Simulation summary

1. SnAg2BeTeSe3 [P1, triclinic]: optB86b-vdW (remark: doubtful: it includes the strain energy of another functional's geometry) alloy formation enthalpy from the I-4 parent compounds BeAg2SnSe4 and BeAg2SnTe4 6.386 meV atom⁻¹
2. Sn3Sb2Se6 [P-31m, trigonal]: DFT-HSE06 calculated energy gap 0.00 eV
3. PbHg3ZnS5 [R3m]: MS1 formation energy per atom -0.25 eV/atom
4. ZrAuZnSn [Pmmm]: DFT-PBEsol (remark: without LO-TO splitting) highest phonon wavenumber at q = 0 (without LO–TO splitting) 221 cm-1
5. HfTi3C2N2 [Cmmm, orthorhombic]: MACE-MPA-0 (machine-learned potential) (remark: without LO-TO splitting) highest phonon wavenumber at q = 0 (without LO–TO splitting) 737 cm-1
6. C2H3AgClN [P21/m, monoclinic], external pressure of 3 GPa: PBEsol+D3 volume 10.9 Å^3/atom
7. VNb5C6 [P-3m1, trigonal]: PET-OMat-S (machine-learned potential) Hill shear modulus 163.7 GPa, Young's modulus (Voigt–Reuss–Hill average) 412.3 GPa, elastic constant C11 490.1 GPa, elastic constant C12 169.6 GPa, elastic constant C13 195.5 GPa, elastic constant C33 469.5 GPa
8. FeTi5 [P4/mmm, tetragonal]: DFT-PBEsol incompressibility 134 GPa
9. InAuMg [F-43m, cubic]: DFT-PBEsol formation energy per atom -0.43 eV/atom
10. NbTa2S6 [Cm, monoclinic]: rVV10 average DOS within approximately ±0.4 eV of the Fermi level 0.681 states/eV per atom, Hill shear modulus 28.12 GPa, Young's modulus (Voigt–Reuss–Hill average) 71.76 GPa, maximum phonon frequency at Γ (simulation cell) 381.1 cm-1, alloy formation enthalpy from the R3m parent compounds TaS2 and NbS2 -1.083 meV atom⁻¹, ν_VRH 0.276
11. ZnAg2SiS2TeSe [Cm, monoclinic]: MACE-MPA-0 (machine-learned potential) Hill shear modulus 14.63 GPa, Young's modulus (Voigt–Reuss–Hill average) 39.66 GPa, maximum phonon frequency at Γ (simulation cell) 417.0 cm-1, alloy formation enthalpy from the Fmm2 parent compounds Ag2ZnSiS2Se2 and Ag2ZnSiS2Te2 -0.174 meV atom⁻¹, ν_VRH 0.355, longitudinal wave velocity of the polycrystalline aggregate 3.638 km/s
12. ordered Mg0.75Zn0.25O [Cmmm, orthorhombic], external pressure of 6 GPa: DD-r2SCANH calculated energy gap 7.15 eV
13. Ag2Sr2SeTeF2 [P4mm, tetragonal]: DFT (LDA) directionally averaged hole effective mass (harmonic mean) 0.407 m₀
14. YZn3Al4 [P4/mmm]: HSEsol calculated energy gap 0.00 eV
15. LaInTe [P4/nmm]: DFT-HSE06 (remark: without LO-TO splitting) highest phonon wavenumber at q = 0 (without LO–TO splitting) 154 cm-1
16. NiMo [P4/mmm, tetragonal], using the MoIr cell parameters: r2SCAN+rVV10 (remark: doubtful: the cells may be in different spin or electronic states, so their differences needn't come from the stated change) ρλ figure of merit for basal-plane transport 6.137 10⁻¹⁶ Ω m², out-of-plane (c-axis) ρλ product 9.823 10⁻¹⁶ Ω m²